Si dangling bond backed by two Si and one Ge near the SiO2/Si0.75Ge0.25(110) interface, with the Si0.75Ge0.25 strained to Si, 0.8 Å into the Si0.75Ge0.25 from interface 2, total charge 0, reaction: Si-H → bare Si + H in a nearby bond | r2SCAN meta-GGA (remark: one path at one site in one model; the products have a lower arrangement; the same calculation in HSE06 missed its lab check) | reaction energy, ΔE 2.01 eV